Computed values

When CoBa$_2$F$_6$ (space group P$\bar{1}$, triclinic) is calculated with r²SCAN+U, the Ba rms displacement from equilibrium along a, ⟨u_a²⟩^(1/2), at 298 K is 0.093 Å, the root-mean-square displacement of barium atoms along b at 298 K is 0.093 Å, the root mean square atomic displacement (Ba, ∥ c, 298 K) is 0.097 Å, the Co rms displacement from equilibrium along a, ⟨u_a²⟩^(1/2), at 298 K is 0.083 Å, the root-mean-square displacement of cobalt atoms along b at 298 K is 0.083 Å and the root mean square atomic displacement (Co, ∥ c, 298 K) is 0.085 Å.
We ran DFT (r2SCAN) on Sr2AuN (space group Cmcm) and found that its Sr rms displacement from equilibrium along a, ⟨u_a²⟩^(1/2), at 298 K is 0.095 Å, its root-mean-square displacement of strontium atoms along b at 298 K is 0.095 Å, its root mean square atomic displacement (Sr, ∥ c, 298 K) is 0.101 Å, its Au rms displacement from equilibrium along a, ⟨u_a²⟩^(1/2), at 298 K is 0.194 Å, its root-mean-square displacement of gold atoms along b at 298 K is 0.113 Å and its root mean square atomic displacement (Au, ∥ c, 298 K) is 0.132 Å.
When ZnLaAsSe (space group R$\bar{3}$m, rhombohedral) is calculated with r²SCAN+rVV10, the root mean square atomic displacement (Se, ∥ c, 298 K) is 0.114 Å and the rms displacement of Se perpendicular to c at 298 K is 0.110 Å.
When Zn(H$_2$PO$_4$)$_2$·2H$_2$O (space group P2$_1$/c, monoclinic) is calculated with r²SCAN+rVV10, the P rms displacement from equilibrium along a, ⟨u_a²⟩^(1/2), at 298 K is 0.095 Å, the root-mean-square displacement of phosphorus atoms along b at 298 K is 0.091 Å, the root mean square atomic displacement (P, ∥ c, 298 K) is 0.081 Å, the O rms displacement from equilibrium along a, ⟨u_a²⟩^(1/2), at 298 K is 0.121 Å, the root-mean-square displacement of oxygen atoms along b at 298 K is 0.122 Å and the root mean square atomic displacement (O, ∥ c, 298 K) is 0.111 Å.
We ran DFT (r2SCAN) on K2Sb4O11 (space group C2/m) and found that its K rms displacement from equilibrium along a, ⟨u_a²⟩^(1/2), at 298 K is 0.182 Å, its root-mean-square displacement of potassium atoms along b at 298 K is 0.307 Å, its root mean square atomic displacement (K, ∥ c, 298 K) is 0.203 Å, its Sb rms displacement from equilibrium along a, ⟨u_a²⟩^(1/2), at 298 K is 0.066 Å, its root-mean-square displacement of antimony atoms along b at 298 K is 0.070 Å and its root mean square atomic displacement (Sb, ∥ c, 298 K) is 0.068 Å.
We ran DFT (r2SCAN) on PrV2O6(IO3) (space group Pbcm) and found that its Pr rms displacement from equilibrium along a, ⟨u_a²⟩^(1/2), at 298 K is 0.078 Å, its root-mean-square displacement of praseodymium atoms along b at 298 K is 0.078 Å, its root mean square atomic displacement (Pr, ∥ c, 298 K) is 0.073 Å, its V rms displacement from equilibrium along a, ⟨u_a²⟩^(1/2), at 298 K is 0.073 Å, its root-mean-square displacement of vanadium atoms along b at 298 K is 0.077 Å and its root mean square atomic displacement (V, ∥ c, 298 K) is 0.071 Å.
We ran r²SCAN+rVV10 on BeZnTe$_2$ (space group Pmc2$_1$, orthorhombic) and found that its Zn rms displacement from equilibrium along a, ⟨u_a²⟩^(1/2), at 298 K is 0.114 Å, its root-mean-square displacement of zinc atoms along b at 298 K is 0.112 Å, its root mean square atomic displacement (Zn, ∥ c, 298 K) is 0.109 Å, its Be rms displacement from equilibrium along a, ⟨u_a²⟩^(1/2), at 298 K is 0.112 Å, its root-mean-square displacement of beryllium atoms along b at 298 K is 0.111 Å and its root mean square atomic displacement (Be, ∥ c, 298 K) is 0.107 Å.
When MnBaP$_2$O$_7$ (space group P2$_1$/c, monoclinic) is calculated with r²SCAN+U, the P rms displacement from equilibrium along a, ⟨u_a²⟩^(1/2), at 298 K is 0.080 Å, the root-mean-square displacement of phosphorus atoms along b at 298 K is 0.077 Å, the root mean square atomic displacement (P, ∥ c, 298 K) is 0.084 Å, the O rms displacement from equilibrium along a, ⟨u_a²⟩^(1/2), at 298 K is 0.113 Å, the root-mean-square displacement of oxygen atoms along b at 298 K is 0.103 Å and the root mean square atomic displacement (O, ∥ c, 298 K) is 0.118 Å.
When YAg2ScO4 (space group P-3m1) is calculated with DFT (r2SCAN), the root mean square atomic displacement (Ag, ∥ c, 298 K) is 0.076 Å, the rms displacement of Ag perpendicular to c at 298 K is 0.148 Å, the root mean square atomic displacement (Y, ∥ c, 298 K) is 0.129 Å, the rms displacement of Y perpendicular to c at 298 K is 0.065 Å, the root mean square atomic displacement (Sc, ∥ c, 298 K) is 0.090 Å and the rms displacement of Sc perpendicular to c at 298 K is 0.075 Å.
When MgSrBaAs$_2$ (space group Cmc2$_1$, orthorhombic) is calculated with r²SCAN+rVV10, the Mg rms displacement from equilibrium along a, ⟨u_a²⟩^(1/2), at 298 K is 0.098 Å, the root-mean-square displacement of magnesium atoms along b at 298 K is 0.113 Å, the root mean square atomic displacement (Mg, ∥ c, 298 K) is 0.115 Å, the As rms displacement from equilibrium along a, ⟨u_a²⟩^(1/2), at 298 K is 0.092 Å, the root-mean-square displacement of arsenic atoms along b at 298 K is 0.105 Å and the root mean square atomic displacement (As, ∥ c, 298 K) is 0.101 Å.
When magnesium metasilicate (space group Pbca, orthorhombic) is calculated with DFT (r2SCAN), the O rms displacement from equilibrium along a, ⟨u_a²⟩^(1/2), at 298 K is 0.072 Å, the root-mean-square displacement of oxygen atoms along b at 298 K is 0.073 Å and the root mean square atomic displacement (O, ∥ c, 298 K) is 0.078 Å.
We ran r²SCAN+U on NiZnMg$_{14}$O$_{16}$ (space group P4/mmm, tetragonal) and found that its root mean square atomic displacement (O, ∥ c, 298 K) is 0.063 Å and its rms displacement of O perpendicular to c at 298 K is 0.063 Å.